1. Mo(C$_{6}$H$_{6}$)(CO)$_{2}$(ads) on Mo(110): rev-vdW-DF2 (remark: this method missed its lab check) formation energy (against Mo(s), CH4(g), H2O(g) and H2(g)) 5.95 eV